Computed values

Q: What does r²SCANh give for triclinic AgCrO4 (P-1, #2)?
A: The E_form is -1.1 eV per atom.